[GGA-PBE] Cs2CdHgCl6 (space group Fm-3m) (remark: doubtful: the cell and its end members may not have kept one structure): ΔH_mix relative to CsCdCl3 (Pm-3m) and CsHgCl3 (Pm-3m) = 4.042 meV atom⁻¹